DFT results

TiSi₂ (titanium disilicide) in Cmcm, randomly distributed O interstitials, 3.0 defects per 100 lattice sites by DFT-PBEsol → rms displacement u_rms of atoms from their lattice sites 0.11 Å, largest principal strain against the perfect crystal at equal volume (in any cell, uncertain by up to 2 points) 0.9 %, average number of silicon atoms coordinating an interstitial 1.8, average number of titanium atoms coordinating an interstitial 3